{"compound": "TiSi3O8", "space_group": "P-6m2, #187", "system": "P-6m2 site ordering, fraction of unlike pairs = 50%", "method": "rigid-ion Morse (force field)", "energy relative to the P3m1 order with 50% unlike pairs [meV/atom]": -0.048}